r2SCAN+rVV10 run on Zr(NEtMe)4 adsorbed on amorphous InGaZnO4 with 6.9 OH per nm², coverage 0.43 per nm², reacted: ZrC12H33N4 (with H from the surface, on Ga and O) (remark: not checked against measurements; one small patch, and a learned potential made the glass; the surface is metastable, as it has a lower form; other products may be lower) finished: reactive adsorption energy from the gas (negative if exothermic) = -3.72 eV